DFT results

bare Ru(0001) surface, reaction HfCp(NMe2)3 → C11H22HfN3* + H* (by C-H scission; HfCp(NMe2)3 = (cyclopentadienyl)tris(dimethylamido)hafnium) at a full inhibitor layer of isopropanol (bound by iPrOH → C3H7O* + ½ H2; 3.8 per nm²), less one molecule per cell,, simulation cell cross-section 1.57 nm²
functional: optB88-vdW//r2SCAN+rVV10
remark: not checked against measurements; an unconfirmed saddle; the inhibitors move aside, over an unknown barrier
transition-state energy (relative to the separated reactants): -0.65 eV
activation barrier (from the adsorbed state): 0.54 eV
shift of the transition-state energy by the inhibitor (inhibited less uninhibited surface, each at its best site): 1.52 eV

bare Cu(111) surface, reaction HfCp(NMe2)3 → C11H22HfN3* + H* (by C-H scission; HfCp(NMe2)3 = (cyclopentadienyl)tris(dimethylamido)hafnium) at a full inhibitor layer of butanethiol (bound by BuSH → C4H9S* + ½ H2; 6.1 per nm²), simulation cell cross-section 1.48 nm²
functional: r2SCAN+rVV10
remark: not checked against measurements; a surface atom is drawn up, over an unknown barrier; from a constrained structure, not a true saddle
transition-state energy (relative to the separated reactants): 4.03 eV
activation barrier (from the adsorbed state): 4.51 eV
shift of the transition-state energy by the inhibitor (inhibited less uninhibited surface, each at its best site): 4.68 eV